compound, symmetry, case, theory, remark, result, lab value
AlGaPSb, #8, "(0 1 0) slab, 8.2 Å thick film", DFT-PBEsol, -, VBM depth below vacuum 4.92 eV, -
Al2Ga2In2N3P3, #25, -, SG4, doubtful: it includes the strain energy of another functional's geometry, InGaAlN3–InGaAlP3 mixing energy (Pmm2 endmembers as reference) 202.8 meV/atom, -
cubic perovskite KTO, -, "phosphorus-for-oxygen substitution (P_O), sublattice concentration 1/24", DFT-PBEsol, -, total spin magnetic moment of the cell 1 μB; maximum spin magnetic moment on a single atom 0.442 μB, -
Ca6NiSb2, #189, "(10-10) slab, 21.4 Å thick film", MS-PBEl, doubtful: it includes the strain energy of another functional's geometry, surface formation energy 0.51 J/m², -
Ge4Ni3Y2Zn, #115, "aluminum-for-zinc substitution (Al_Zn), sublattice concentration 1/4", DFT (LDA), doubtful: it includes the strain energy of another functional's geometry, ΔE_sub -0.24 eV, -
Au6La5Sr, #65, "(0 1 0) slab, 7.9 Å thick film", SG4, -, WF 2.75 eV, -
RbMn2Cr3S8, Cm, -, SevenNet-l3i5 (machine-learned potential), -, Hill shear modulus 24.67 GPa; E_VRH 56.69 GPa; ω_max(Γ) of the simulation cell 330.8 1/cm; RbCr5S8–RbMn5S8 mixing energy (C2/m endmembers as reference) 7.332 meV/atom; Poisson's ratio νH in the Hill approximation 0.149; polycrystalline longitudinal sound velocity 3.963 km s⁻¹, -
CaGe3Rh, #107, "cadmium-for-calcium substitution (Cd_Ca), sublattice concentration 1/5", DFT-r2SCAN, -, ΔE_sub 3.05 eV, -
Ba2BiO6Sn, #225, "neutral vacant tin site (Va_Sn), pure-element reservoirs, 40-atom supercell", DFT-HSE06, doubtful: it includes the strain energy of another functional's geometry, defect formation enthalpy ΔHf 4.60 eV, -
Co2Mo3RuSi3, #156, -, DFT-PBEsol, -, volume per atom 14.6 Å3/atom, -
Y4N3, R-3m, "(11-20) surface, 8.6 Å film", DFT (LDA), doubtful: it includes the strain energy of another functional's geometry, surface formation energy 2.04 J/m², -
C3Nb2Ta2Ti2, #12, -, PET-MAD-S 1.6 (machine-learned potential), doubtful: it relaxed to a cell whose proportions differ from the given one's by over 8%, minimum optical phonon frequency ω_min at the Γ point (imaginary modes negative) 113.3 1/cm, -
NbV2, #194, "(10-10) slab, 13.1 Å thick film", DFT-HSE06, -, mean density of states in a window of roughly ±0.2 eV centred on EF 0.602 states/eV per atom, -
Au4Al, Cmmm, "(010) surface, 14.6 Å film", DFT-HSE06, -, calculated electronic band gap 0.00 eV, "bulk Au4Al (P213): band gap 0 eV (a metal, no gap)"
Ge4La4PbSn, #83, -, DFT-r2SCAN, -, calculated electronic band gap 0.00 eV, -
Ag5Se6Sn, #12, -, r2SCAN+SOC, doubtful: it includes the strain energy of another functional's geometry, E_form -0.18 eV per atom, -
CoGaMnRu, #216, -, PBEsol+DMFT, -, largest persistent d-electron local moment in the paramagnet 3.116 μB; largest instantaneous d-shell moment m_inst 3.378 μB, -
VCu3O6, Cmc21, -, PET-OMat-S (machine-learned potential), -, Hill shear modulus 27.13 GPa; E_VRH 66.99 GPa; Poisson's ratio νH in the Hill approximation 0.235; polycrystalline longitudinal sound velocity 4.304 km s⁻¹; polycrystalline transverse sound velocity 2.534 km s⁻¹; θD from the mean sound velocity 353.2 K, -
AgF2Ni, #166, "(11-20) slab, 7.3 Å thick film", DFT-HSE06, -, total magnetic moment per atom 0.49 μB per atom, -
Br4CdNa2, #65, "neutral cadmium-on-sodium antisite (Cd_Na), pure-element reservoirs, 28-atom supercell", BEEF-vdW, doubtful: it includes the strain energy of another functional's geometry, defect formation enthalpy ΔHf 3.12 eV, -
CuLi2Sn2, -, "thin (001)-oriented layer, slab thickness of about 10 Å", DFT-HSE06, -, WF 3.91 eV, -
Ag4Cu, Cmcm, -, MACE-MPA-0 (machine-learned potential), -, E_form 0.06 eV per atom, -
Al2As3Ga, #31, "(0 1 0) slab, 12.1 Å thick film", MS2, -, VBM depth below vacuum 5.33 eV, -
Hg2Se2Te5Zn5, #1, "neutral vacant zinc site (Va_Zn) (site 5 of 5), pure-element reservoirs, 28-atom supercell", DFT-PBEsol, -, defect formation enthalpy ΔHf 2.13 eV, -
Ag5Au3In4, #156, -, HSEsol, -, mean density of states in a window of roughly ±0.4 eV centred on EF 0.253 states/eV per atom, -
IrPtSi2Y, #129, "neutral platinum-on-iridium antisite (Pt_Ir), supercell size: 40 atoms", DFT-r2SCAN, -, mean density of states in a window of roughly ±0.4 eV centred on EF 0.306 states/eV per atom, -
Ga4IrRh2Sr, #166, -, DFT-PBEsol, -, E_form -0.56 eV per atom, -
Ge2Hf2NbTa, #71, "(1 0 0) slab, 7.6 Å thick film", DFT-HSE06, -, WF 4.09 eV, -
Mo2STe3, #31, "nanosheet, 2-layer slab", r2SCAN+rVV10, -, effective mass of electrons 0.61 mₑ, -
Hf2SSe7Ta2, #156, "neutral tantalum self-interstitial (Ta_i), pure-element reservoirs, 36-atom supercell", rVV10, -, defect formation enthalpy ΔHf 1.18 eV, -
Hf4MoC5, R-3m, "neutral Hf vacancy (site 2 of 2), 30-atom cell", DFT-r2SCAN, -, mean density of states in a window of roughly ±0.4 eV centred on EF 0.382 states/eV per atom, -
ScSbSe3, -, "Pb substituting for Sb in a sheet, 1 in 4", SOGGA, -, ΔE_sub 0.05 eV, -